Simulation summary

tetragonal CaTi2Ga4 (space group I4/mmm) by PET-OMAD-S (machine-learned potential) (remark: without LO-TO splitting) → top optical phonon 276 cm⁻¹
tetragonal Y2LaInO (space group P4/mmm) by PBEsol (remark: without LO-TO splitting) → top optical phonon 390 cm⁻¹